| formula | system | theory | remark | result |
|---|---|---|---|---|
| the reaction Ta(NH3)Br2* → Ta(NH2)Br2* + H* on N-terminated ε-TaN(10-11) | - | RPBE//rev-vdW-DF2 | this method puts whole depositions too far uphill | surface reaction energy ΔE, each adsorbate in its own cell -1.18 eV |
| bare Ru(0001) slab | reaction Ta(NMe2)5 → Ta(NMe2)4* + NMe2* (Ta(NMe2)5 = pentakis(dimethylamido)tantalum) at a full inhibitor layer of (dimethylamino)trimethylsilane (bound by SiMe3(NMe2) → SiC5H14N* + ½ H2; 1.9 per nm²), 1.57 nm² supercell | rev-vdW-DF2//r2SCAN+rVV10 | not checked against measurements; a product has no bond to the surface, and might desorb; the inhibitors move aside, over an unknown barrier | reaction energy from the separated reactants to the adsorbed products 0.54 eV |
| amorphous SiOₓ with x = 1.5 (modelled as Si44O66) | reaction Si-Si + NH3 → Si-NH2 + H-Si of one molecule with one Si-Si bond, at one 2.29 Å bond picked as typical, with the attacked Si bonded to 2 O and 2 Si, and the leaving Si to 1 O and 3 Si at angles of 101°, 104° and 110° to the bond | rev-vdW-DF2 on r2SCAN+rVV10 geometries | the same calculation in r2SCAN+rVV10 missed its lab check on reaction energies; the glass is a bond-switching model | overall reaction energy from the free gas molecule and guest-free glass to the product (negative if downhill) 0.61 eV |
| CH₃C(O)N* → CH₃CO* + N* on Ni(111) | - | rev-vdW-DF2 | not checked against measurements | surface reaction energy ΔE, each adsorbate in its own cell 0.35 eV |
| scission of surface-bound AlH(CH₂CHCH₂) into surface-bound AlH and CH₂CHCH₂ on the Al/Co termination of CoAl(110) | - | optB88-vdW//rev-vdW-DF2 | this method puts whole depositions too far uphill | surface reaction energy ΔE, each adsorbate in its own cell -0.20 eV |
| α-cristobalite SiO2(101) with 4.9 single silanols per nm² | reaction O-H* + Ru(EtCp)2 → O-Ru(EtCp)* + EtCpH (Ru(EtCp)2 = bis(ethylcyclopentadienyl)ruthenium) at a full inhibitor layer of (dimethylamino)trimethylsilane (bound by SiMe3(NMe2) + H* → SiC3H9* + C2H7N; 2.5 per nm²), less one molecule per cell,, 1.63 nm² cell | HSE06-D3(BJ)//r2SCAN+rVV10 | not checked against measurements | reaction energy from the separated reactants to the adsorbed products 0.87 eV |
| reaction AlH2(CH3CH(CH3)O)* → AlH(CH3CH(CH3)O)* + H* on Al-terminated γ-TiAl(110) | - | rev-vdW-DF2 | this method puts whole depositions too far uphill | surface reaction energy ΔE, each adsorbate in its own cell -0.46 eV |
| conversion of adsorbed Si₂H₆ to 2 SiH₃ adsorbates on the (210) surface of TiSi (Si-terminated, axis order b < c < a) | - | rev-vdW-DF2 | not checked against measurements; an adsorbate has partly split | surface reaction energy ΔE, each adsorbate in its own cell -0.09 eV |
| reaction Ta(Cp)* + H* → Ta* + CpH* on Al-terminated Al3Ta(110) | - | r2SCAN+rVV10//rev-vdW-DF2 | this method puts whole depositions too far uphill | surface reaction energy ΔE, each adsorbate in its own cell 2.63 eV |
| elementary step SiF₂(CH₃)₂* + * → SiF₂CH₃* + CH₃* on Mo(110) | - | RPBE//rev-vdW-DF2 | not checked against measurements | surface reaction energy ΔE, each adsorbate in its own cell -0.53 eV |
| surface step WCl₅* + Al* → WCl₄* + AlCl* on the (110) face of tungsten | - | optB88-vdW//rev-vdW-DF2 | this method puts whole depositions too far uphill | surface reaction energy ΔE, each adsorbate in its own cell -0.76 eV |
| surface step CH₂CHCHO* + O* → CHCHCHO* + OH* on the (111) face of copper | - | rev-vdW-DF2 | not checked against measurements | surface reaction energy ΔE, each adsorbate in its own cell -0.01 eV |
| bare Si(100) slab with buckled Si–Si dimers in p(2×2) periodicity | reaction BCl3 → BCl2* + Cl*, 1.18 nm² supercell | rev-vdW-DF2//r2SCAN+rVV10 | not checked against measurements | reaction energy from the separated reactants to the adsorbed products -2.16 eV |
| the reaction CH3C(O)O* + O* → CH2C(O)O* + OH* on Rh(111) | - | rev-vdW-DF2 | not checked against measurements | surface reaction energy ΔE, each adsorbate in its own cell 0.66 eV |
| a-Al₂O₃ with a surface OH coverage of 7.2 per nm² | reaction O-H* + SiH2Cl2 → O-SiH2Cl* + HCl, 1.11 nm² supercell | rev-vdW-DF2//r2SCAN+rVV10 | not checked against measurements; one patch of a glass that a learned potential made; other bonds change too; the slab has a lower form | reaction energy from the separated reactants to the adsorbed products -1.09 eV; ΔEr for non-interacting reactants going to non-interacting products -0.67 eV; by-product desorption energy 0.43 eV |
| reaction Mo(C6H6)* → Mo(cyclo[CCHCHCHCHCH])* + H* on Mo/N-terminated β-Mo2N(001) | - | optB88-vdW//rev-vdW-DF2 | this method puts whole depositions too far uphill | surface reaction energy ΔE, each adsorbate in its own cell 0.15 eV |
| surface reaction cyclo[CH(SiH)CHCHCHCH](ads) → Cp(ads) + SiH(ads) on Si-terminated C49-TiSi₂(021) (a < c < b setting) | - | RPBE//rev-vdW-DF2 | not checked against measurements | surface reaction energy ΔE, each adsorbate in its own cell 0.01 eV |
| clean Si(001)-2×1 | reaction SiH2Cl2(g) → SiHCl2* + H* (dissociative adsorption; SiHCl2 goes to the Ge atom and H to the Si atom) at neighbouring atoms of two dimers in one row (bare Si and bare Ge), 2.36 nm² cell | RPBE//r2SCAN+rVV10 | not checked against measurements; the path was followed in a higher electronic state | reaction energy relative to the separated reactants -0.89 eV |
| the reaction MoOBr2* → MoBr2* + O* on Si-terminated hexagonal MoSi2(10-11) | - | r2SCAN+rVV10//rev-vdW-DF2 | this method puts whole depositions too far uphill | surface reaction energy ΔE, each adsorbate in its own cell 0.06 eV |
| the reaction CH3CH2C* → CH3CHC* + H* on Si-terminated PtSi(011) (axes b < a < c) | - | RPBE//rev-vdW-DF2 | not checked against measurements; the surface itself rearranges | surface reaction energy ΔE, each adsorbate in its own cell -0.49 eV |
| surface reaction AlH₃I* + ScI₂* ⟶ AlH₂I* + ScHI₂* on the Al/Sc-terminated Al₃Sc(111) slab | - | optB88-vdW//rev-vdW-DF2 | this method puts whole depositions too far uphill; a pose with a barely broken bond is lower | surface reaction energy ΔE, each adsorbate in its own cell -0.73 eV |
| amorphous TiO2 with 4.1 OH per nm² | reaction O-H* + Ti(NMe2)4 → O-Ti(NMe2)3* + HNMe2 (Ti(NMe2)4 = tetrakis(dimethylamido)titanium) at a full inhibitor layer of butanethiol (bound by BuSH + OH* → C4H9S* + H2O; 2.7 per nm²), 1.46 nm² cell | r2SCAN+rVV10 | not checked against measurements; a surface atom is drawn up, over an unknown barrier; one patch of a glass that a learned potential made | reaction energy from the separated reactants to the adsorbed products -1.42 eV |
| NH₂/NH-terminated amorphous Si₃N₄ (4.3 NH₂/nm², 4.3 NH/nm²) | reaction [C2F3O2]* + HfCp(NMe2)3 → NMe2* + [C2F3O2]Hf(C5H5)(NMe2)2 (HfCp(NMe2)3 = (cyclopentadienyl)tris(dimethylamido)hafnium) at a full inhibitor layer of CF3COOH (bound by CF3COOH + NH2* → C2O2F3* + NH3; 3.4 per nm²), 1.16 nm² supercell | rev-vdW-DF2//r2SCAN+rVV10 | not checked against measurements; its edge-sharing tetrahedra may be unusually reactive; one patch of a glass that a learned potential made; the slab has a lower form | reaction energy from the separated reactants to the adsorbed products -1.28 eV; ΔEr for non-interacting reactants going to non-interacting products -0.86 eV |
| NH₃* + Br* → NH₂* + HBr* on Si-terminated TaSi₂(10-12) | - | rev-vdW-DF2 | not checked against measurements | surface reaction energy ΔE, each adsorbate in its own cell 0.86 eV |
| conversion of CH* + O* to OH* + C* on the Ir(111) slab | - | RPBE//rev-vdW-DF2 | not checked against measurements | surface reaction energy ΔE, each adsorbate in its own cell 0.74 eV |
| clean (100)-oriented TiN surface | reaction [C5H7O2]* + TiCl4 → Cl* + [C5H7O2]TiCl3* at a full inhibitor layer of acetylacetone (enol) (bound by Hacac → C5H7O2* + ½ H2; 3.4 per nm²), 1.78 nm² supercell | rev-vdW-DF2//r2SCAN+rVV10 | not checked against measurements; in the adsorbed product the ligand only bridges to the surface; other bonds change too | reaction energy from the separated reactants to the adsorbed products -0.13 eV |